Calculated properties

[ωB97M-V//r²SCAN+rVV10] hydroxylated rutile SnO2(110) at terminal and bridging OH coverages of 4.7 and 4.7 per nm², reaction O-H* + Sn(OMe)4 → O-Sn(OMe)3* + MeOH (first ligand exchange), lateral cell area of 1.29 nm² (remark: not checked against measurements; other bonds change too; sensitive to the slab's thickness): precursor-state adsorption energy before reaction (negative = bound) = -1.93 eV, E(separated products) − E(separated reactants) = -0.88 eV, E(adsorbed products) − E(separated reactants), before desorption = -1.50 eV, desorption energy of the gas-phase product = 0.62 eV
[HSE06-D3(BJ)//r²SCAN+rVV10 with a ωB97M-V cluster correction] α-cristobalite SiO2(101) with 4.9 NH2 per nm², etch step (*O)3Si(NH2) + HF(g) → (*O)3SiF + NH3(g) (HF replacing NH2, with a neighbouring group of the surface as the proton's relay), 1.63 nm² slab model (remark: not checked against measurements; the surface is metastable, as it has a lower form): adsorption energy of the pre-reaction complex (negative if exothermic) = -0.59 eV, net energy change from isolated reactants to isolated products = -0.80 eV, reaction energy ΔEr (free reactants to adsorbed products, desorption excluded) = -1.08 eV, desorption energy E_des of the volatile product = 0.28 eV
[r²SCAN+rVV10] F/Si0.5Ge0.5(100)-(2×1) at a coverage of one F on each dimer atom, etch step (*Ge)(*Si)SiF2 + F2(g) → (*Ge)SiF3 + *SiF (F2 breaking the Si-Si back bond; once the site has reacted with 1 F2), at the Si initially bonded to F at 1.59 and 1.59 Å, Si at 2.34 Å and Ge at 2.38 Å, breaking its 2.34 Å bond, 1.22 nm² cell (remark: not checked against measurements; one random arrangement of the alloy): adsorption energy of the pre-reaction complex (negative if exothermic) = -0.19 eV, ΔE (separated reactants → product) = -7.66 eV, reaction energy E_rxn of product formation at the best site located, referenced to infinitely separated reactants = -7.88 eV
[HSE06-D3(BJ)//r²SCAN+rVV10] Ge(100) (2×1) surface with two H per dimer, one on each dimer atom, reaction Ge-H* + Hf(NEtMe)4 → Ge-NEtMe* + HfH(NEtMe)3 (ligand's swap with surface hydrogen), lateral cell area of 1.28 nm² (remark: not checked against measurements): precursor-state adsorption energy before reaction (negative = bound) = -1.05 eV, E(separated products) − E(separated reactants) = 0.71 eV, E(adsorbed products) − E(separated reactants), before desorption = -0.33 eV, desorption energy of the gas-phase product = 1.04 eV
[r²SCAN+rVV10] hydroxylated α-Al2O3(0001), with 15.3 bridging OH per nm², reaction O-Al(OiPr)2* + H2O → O-Al(OH)(OiPr)* + iPrOH (co-reactant's ligand exchange; following O-H* + Al(OiPr)3 → O-Al(OiPr)2* + iPrOH; the grafted Al is bonded to one O and two OH of the surface), 1.37 nm² cell (remark: not checked against measurements): precursor-state adsorption energy before reaction (negative = bound) = -0.75 eV, E(separated products) − E(separated reactants) = 0.12 eV, ΔE_rxn from the separated reactants to the separated products, at the most favourable site found = 0.04 eV, E(adsorbed products) − E(separated reactants), before desorption = -0.42 eV, desorption energy of the gas-phase product = 0.54 eV
[HSE06-D3(BJ)//r²SCAN+rVV10] 4H-SiC(0001), otherwise H-terminated, reaction H(g) + CH3* → CH2* + H2(g) (abstraction by a radical) at a surface Si atom, H bonded to a neighbouring Si, A = 0.98 nm² per cell (remark: not checked against measurements): precursor-state adsorption energy before reaction (negative = bound) = -0.03 eV, E(adsorbed products) − E(separated reactants), before desorption = -0.07 eV, desorption energy of the gas-phase product = 0.05 eV
[HSE06-D3(BJ)//r²SCAN+rVV10] unpassivated, adsorbate-free Si(001) surface, 2×1, reaction SiH2Cl2(g) → SiHCl2* + H* (dissociative adsorption) at neighbouring atoms of two dimers in one row (bare Si and bare Si), lateral cell area of 2.36 nm² (remark: not checked against measurements): precursor-state adsorption energy before reaction (negative = bound) = -0.69 eV
[ωB97M-V//r²SCAN+rVV10] β-Si3N4(0001) with a NH2 coverage of 6.0 nm⁻² and a NH coverage of 6.0 nm⁻², etch step (*N)2(*NH)SiF + HF(g) → (*N)2SiF2···*NH2 (HF adding across the Si-N back bond (to *NH)), A = 1.50 nm² per surface cell (remark: not checked against measurements): adsorption energy of the unreacted molecule (negative = exothermic) = -0.66 eV, ΔE_rxn (separated reactants → product) = 0.25 eV, reaction energy ΔE = E(product) − E(separated reactants), most favorable site found = 0.21 eV
[ωB97M-V//r²SCAN+rVV10] Cl-covered monoclinic HfO2(-111), 9.2 Cl atoms/nm², ligand transfer Cl* + HI → I* + HCl, which hands I to a top Hf atom (originally bonded to 4 O and 3 Cl), A = 1.31 nm² per surface cell (remark: not checked against measurements; includes the strain of a crowded layer): adsorption energy of the unreacted molecule (negative = exothermic) = -0.27 eV, ΔE (separated reactants → separated products, most stable surface structure found) = 0.26 eV